{"compound": "H_i in the interfacial region of GeO₂ on Ge(110)", "system": "2.4 Å into the Ge from interface 2, bonded to 2 Ge at charge +1, bonded to 1 Ge at charge -1", "method": "HISS", "remark": "one site in one model; a metastable level in HSE06; the same calculation in HSE06 missed its lab check", "E_t − E_v (+1/0), Ge [eV]": 0.93, "E_t − E_v (0/-1), Ge [eV]": 0.33}
{"compound": "oxygen vacancy near the HfO₂/Ge(001) interface", "system": "0.2 Å into the amorphous HfO2 from interface 2, the lower (001) face of Ge against HfO2, at a site bonded to 2 Ge + 1 Hf", "method": "HISS", "remark": "one site in one model; a metastable level in HSE06; includes a wider rearrangement of the stack; the carrier is trapped on other atoms nearby; a lower structure may be missing; the same calculation in HSE06 missed its lab check", "E_t − E_v (+2/+1), Ge [eV]": 0.29}